Simulation summary

r2SCAN+rVV10 gives the ligand transfer F* + Al(CH3)3 → CH3* + AlF(CH3)2, which hands CH3 to a top Zr atom (originally bonded to 6 F; already with 2 CH3 in place of as many F) on β-ZrF4(100) surface (in-plane supercell area: 1.54 nm2) (remark: the saddle covers only part of the step; the saddle may be that of another motion) a carbon-zirconium distance in the transition-state geometry, for the bond that forms of 2.29 Å, an aluminum-fluorine distance in the transition-state geometry, for the bond that forms of 3.16 Å, a r(Al-C) at the TS, bond broken of 3.61 Å, a r‡(F-Zr), shorter of two cleaved bonds of 2.04 Å, a F-Zr interatomic distance at the saddle point, longer of two bonds the reaction breaks of 2.13 Å and a lower bound on the imaginary-mode wavenumber of the transition state of 78 cm⁻¹.
HISS predicts that a normal Si-N bond in the near-interface region of Si3N4 on the polar faces of Al0.25Ga0.75N (1.1 Å into the amorphous Si3N4 from interface 2, the N face, (000-1), of Al0.25Ga0.75N against Si3N4, total charge 0, reaction: Si-N + HF → Si-F + H-N) (remark: one path at one site in one model; the bonds that change differ from those named; may include a change elsewhere in the stack; not checked against measurements) has a forward activation energy of 3.08 eV, a reverse barrier of 3.86 eV and an E_FS − E_IS of -0.78 eV.
detailed balance with unit sticking on rev-vdW-DF2 predicts that Al(acac)(CH3)2 adsorbed on Pt(111) (acac: acetylacetonate) (remark: this method missed its lab check on binding energies; a bond is so stretched that an adsorbate may be little more than its pieces; some starts fell apart, so it may be short-lived) has a log10(k_d/s⁻¹) for desorption at 200 °C of 1.9, a log10(k_d/s⁻¹) for desorption at 300 °C of 5.1 and a log10(k_d/s⁻¹) for desorption at 400 °C of 7.2.
DFT (r2SCAN) gives a complex of hydrogen with a Si dangling bond (back-bonded to 2 Si + 1 O) in the near-interface region of HfSiO4 on Si(001) (0.7 Å into the silicon from its upper (001) interface with HfSiO4 (interface 1)) (remark: one site in one model; this method missed its lab check) a Si-H bond distance, charge state 0 of 1.483 Å, a harmonic Si-H stretch wavenumber, charge state 0 of 2210 cm⁻¹, an anharmonic ν(Si-H), q = 0 of 2142 cm⁻¹, a harmonic Si–²H stretching frequency, charge state 0 of 1590 cm⁻¹ and an anharmonic ν(Si-D), q = 0 of 1555 cm⁻¹.
DFT (r2SCAN) predicts that cubic NiSi2 (nickel disilicide) (Fm-3m, No. 225) (fluorite structure, uniaxial tension along [100], all other stress components relaxed) has a strain perpendicular to both the pulling direction and [010] at 1% axial extension of -0.4 %, a strain perpendicular to both the pulling direction and [010] at 2.5% axial extension of -1.0 %, a strain perpendicular to both the pulling direction and [010] at 5% axial extension of -1.9 %, a strain perpendicular to both the pulling direction and [010] at 7.5% axial extension of -2.7 %, a strain perpendicular to both the pulling direction and [010] at 10% axial extension of -3.4 % and a strain perpendicular to both the pulling direction and [010] at 12.5% axial extension of -4.1 %.
r2SCAN+rVV10 predicts that the reaction Ge-Se + NH3 → Ge-NH2 + H-Se of one molecule with one Ge-Se bond in amorphous GeSe2 (at one 2.37 Å bond picked for a low transition state, with the attacked Ge bonded to 4 Se, and the leaving Se to 2 Ge at an angle of 101° to the bond) (remark: this method missed its lab check on reaction energies; a learned potential made the glass) has a ΔE_r with respect to the isolated gas molecule and the empty glass host (exothermic if < 0) of 0.22 eV.
hybrid DFT (HSE06) predicts that a C dangling bond (backed by three C, a C on a Si site of the top layer) with Sb in place of the C near the interface of SiO2 on the polar faces of 4H-SiC (model 4) (depth 1.1 Å in the 4H-SiC, SiO2 on Si-face (0001), interface 1) (remark: one site in one model; one charge is only metastable; this method missed its lab check) has an E(+2/+1) − E_V in terms of the 4H-SiC valence band edge of -0.82 eV and an E(+1/0) − E_V in terms of the 4H-SiC valence band edge of -0.03 eV.
r2SCAN+rVV10 predicts that single Nb atom on freestanding 1H-WSe2 monolayer with two adjacent Se column vacancies (four Se atoms missing) (remark: not checked against measurements; leaving the opening costs more) has a barrier to cross the sheet from its landing position of 1.34 eV.